InGaZnO4 in a low-density amorphous state at 5.53 g/cm³, O atom (bonded to 1 In and 2 Ga; 3.35 Å from the defect) at an O vacancy holding one H (charge -1; as H on metal; the missing O was bonded to 2 In and 1 Zn; nearest metals Zn at 1.7 Å, In at 1.7 Å, In at 2.3 Å, Zn at 3.2 Å and In at 3.3 Å) by r²SCAN (remark: not checked against measurements; a learned potential made the glass; metals trap two of the electrons, and in HSE06 such forms are almost never as stable as charge +1; without the cell's charged background, about 0.2 eV higher per unit of positive charge; with the core hole its sign may differ) → initial-state O 1s binding-energy shift (relative to its element's mean in the defect-free film) 0.08 eV, initial-state O 1s binding-energy shift (relative to the same atom without the defect) -0.03 eV